| Crystal | Symmetry | Method | Width of hyperbolic range [eV] | Mean interband ε2 from 800 to 2500 nm |
|---|---|---|---|---|
| YNi4Si | #65 | r²SCAN | 0.00 | 48 |
| Sc3ZrAg2 | P4/mmm | r²SCAN | 0.00 | 33 |
| Fr2AgBr4 | #139 | r2SCAN+rVV10 | 0.59 | 3.1 |
| La3As2Te | #164 | r2SCAN+rVV10 | 0.00 | 6.0 |
| La3Mg4Al2 | C2/m | r²SCAN | 0.00 | 36 |
| BaLa2Si6 | #191 | r²SCAN | 0.00 | 40 |
| La3PSe2 | #15 | r2SCAN+rVV10 | 0.00 | 2.5 |
| Ba2Pt2In3 | #12 | r²SCAN | 0.00 | 28 |
| Y2Ag3Cd3 | #160 | r²SCAN | 0.00 | 30 |
| Ca2YPd2 | #127 | r²SCAN | 0.00 | 33 |
| Pd3SnTe | #59 | r2SCAN+rVV10 | 0.00 | 40 |
| NdRu3B2 | #191 | r²SCAN | 0.00 | 46 |